crystal & space group & theory & remark & formation energy [eV per atom] \\
\hline
Ba3Be3As2PH3 & R3 & PBEsol & - & -0.7 \\
AgAuGa2Se4 & I-4 & WC & doubtful: it includes the strain energy of another functional's geometry & -0.4 \\